DFT results

When CoYSr2O6 in I4/mmm, tetragonal is calculated with r²SCAN+U shifted to the HSE06 gap, the refractive index extrapolated to infinite wavelength is 2.51, the electronic part of the relative permittivity (εel) is 6.30, the 589 nm refractive index is 3.10, the optical birefringence (λ → ∞) is 0.089, the birefringence at a wavelength of 589 nm is 0.378 and the E_onset (direct absorption, α = 1/μm) is 2.05 eV.

When Ru2O5 in C2/m is calculated with r²SCAN shifted to the HSE06 gap, the refractive index extrapolated to infinite wavelength is 3.38, the electronic part of the relative permittivity (εel) is 11.4, the 589 nm refractive index is 4.76, the optical birefringence (λ → ∞) is 1.251, the birefringence at a wavelength of 589 nm is 2.601 and the E_onset (direct absorption, α = 1/μm) is 2.01 eV.

When YSr4Te5 in I4/m, tetragonal is calculated with r²SCAN+rVV10, the lightness in the CIE L*a*b* color space is 48, the color coordinate a* is 0.00, the b* coordinate in CIELAB colour space is -12 and the chroma C* is 12.

We ran r2SCAN meta-GGA on AlLuSi in Cmcm, orthorhombic and found that its unscreened Drude plasma energy is 4.51 eV, its smallest principal Drude plasma energy ħω_p is 3.39 eV, its lowest plasmon energy is 16.36 eV, its solar absorptance of an opaque sample is 44 %, its visible transmittance T_vis at a film thickness of 10 nm is 20 % and its hyperbolic window width is 0.00 eV.

We ran r2SCAN meta-GGA on CuCoMg4La2 in Amm2, orthorhombic and found that its maximum sphere-projected spin moment is 0.60 Bohr magnetons.

When FeAl6 in Cmcm is calculated with r2SCAN meta-GGA, the C44 is 75.0 GPa, the C55 is 46.7 GPa and the C66 is 76.7 GPa.

When PdNi in R-3m, rhombohedral is calculated with r2SCAN meta-GGA, the absolute value of eQV_zz/h at the palladium nucleus is 62.9 MHz and the max. NQR freq. (Pd) is 18.9 MHz.

We ran r²SCAN+SOC on C17H18N2O in P-1 and found that its r2SCAN gap with SOC is 2.80 eV.

We ran r2SCAN meta-GGA on ScMgRh2Ga2 in P-3m1 and found that its Fermi-level DOS projected onto Sc 3d orbitals (per eV per Sc atom) is 0.39, its Fermi-level DOS projected onto Rh 4d orbitals (per eV per Rh atom) is 0.25, its Fermi-level DOS projected onto Ga 4s orbitals (per eV per Ga atom) is 0.041 and its Fermi-level DOS projected onto Ga 4p orbitals (per eV per Ga atom) is 0.19.

We ran r2SCAN meta-GGA on RhRuTiSc in P4mm, tetragonal and found that its lightness in the CIE L*a*b* color space is 76, its color coordinate a* is 1, its b* coordinate in CIELAB colour space is -1 and its chroma C* is 1.

We ran r²SCAN+U+rVV10 on MnRb3Cl6 in P21/c, monoclinic and found that its volume per atom is 30.3 Å3/atom.

When Ga5CoNb in P4/mmm, tetragonal is calculated with r2SCAN meta-GGA, the avg. Bader charge (Nb) is 0.83 e, the avg. Bader charge (Co) is -0.55 e and the avg. Bader charge (Ga) is -0.06 e.

When C8H12N2O4S2Zn in P21, monoclinic is calculated with r²SCAN+rVV10, the electron effective mass mn* (density of states) is 9.1 m₀, the NC (300 K) is 6.8e+20 cm⁻³, the energy distance from the lowest conduction band to the next is 0.00 eV, the hole eff. mass is 5.3 m₀, the density of states effective mass of holes is 12 m₀ and the effective DOS Nv (T = 300 K) is 1e+21 cm⁻³.

We ran r²SCAN+rVV10 shifted to the HSE06 gap on 1T-PtS2 in P-3m1 and found that its no(589 nm) is 5.83 and its refractive index along the c axis at 589 nm is 4.65.

We ran r2SCAN meta-GGA on VMn2Ge in Fm-3m, cubic and found that its avg. Bader charge (Mn) is 0.19 e, its avg. Bader charge (V) is 0.61 e and its avg. Bader charge (Ge) is -0.99 e.

We ran r²SCAN+rVV10 shifted to the HSE06 gap on Pb2I3Br in P63mc, hexagonal and found that its no(589 nm) is 2.60 and its refractive index along the c axis at 589 nm is 2.53.